the gas-phase reaction Ni(iPr-dad)2 → Ni(CH3CH(CH3)NCHCHNCHCH3)(iPr-dad) + CH3, iPr-dad: 1,4-diisopropyl-1,4-diazabutadiene; ωB97M(2)//PBE0-D3(BJ) (remark: not checked against measurements; a ground state's spin is unsure); ΔrH(298 K): 226.4 kJ mol⁻¹
the gas-phase insertion Ru(CH3)Cp(CO)2 + SiH2 → Ru(SiH2CH3)Cp(CO)2; ωB97M-V//ωB97X-D3(BJ) (remark: this method missed its lab check on transition metals' reaction enthalpies); ΔrH(298 K): -349.0 kJ mol⁻¹; ΔG of reaction at 100 °C and 1 bar: -289.1 kJ mol⁻¹; ΔG of reaction at 200 °C and 1 bar: -272.5 kJ mol⁻¹; ΔG of reaction at 300 °C and 1 bar: -255.9 kJ mol⁻¹; ΔG of reaction at 400 °C and 1 bar: -239.4 kJ mol⁻¹
the gas-phase addition CrO2Cl2 + HCl → CrO(OH)Cl3; ωB97M-V//ωB97X-D3(BJ) (remark: not checked against measurements); ΔrH(298 K): 93.0 kJ mol⁻¹; ΔG of reaction at 100 °C and 1 bar: 143.0 kJ mol⁻¹; ΔG of reaction at 200 °C and 1 bar: 156.6 kJ mol⁻¹; ΔG of reaction at 300 °C and 1 bar: 170.1 kJ mol⁻¹; ΔG of reaction at 400 °C and 1 bar: 183.4 kJ mol⁻¹
gas-phase reaction SnMe3(NHEt) → SnHMe3 + HN=CHMe; PBE0-D3(BJ) (remark: not checked against measurements); ΔH_rxn at 298 K: 92.6 kJ mol⁻¹; ΔrS(298 K, 1 bar): 152 J/(mol K)